Computed values

tetragonal Au5Cu3 intermetallic (I4mm); HSE06; atomic volume 16 A^3/atom
orthorhombic NaAs3O4I2 (Amm2), pressurized to 8 GPa; TASK; computed direct band gap 2.047 eV